## bare MgO(100), surface O atom (bonded to 4 Mg, and to Sn of the adsorbate; 0.4 Å above the adsorbate-free surface's top heavy atom) beside intact adsorbed Sn(NMe2)4, coverage 0.71 per nm²
r2SCAN on r2SCAN+rVV10 geometries results
Bader charge of O (ground state): -1.56 e
Bader charge of O (with the core hole, counting its charge): -0.93 e